| Compound | System | Functional | Remark | χ (from bulk CBM, face with higher E_vac) [eV] | Electron affinity E_vac − EC (bulk EC, lower of the two faces' vacuum levels) [eV] |
|---|---|---|---|---|---|
| unsupported 8-cation-layer HfO2 (110) slab cleaved from the tetragonal P42/nmc phase | indexed on a 3.6 × 3.6 × 5.2 Å cell, bare | one-shot HSE06 on r2SCAN+rVV10 orbitals and geometries | not checked against measurements; it may have no barrier to the lower form; only metastable; the k-mesh can miss a band edge | 2.57 | 2.49 |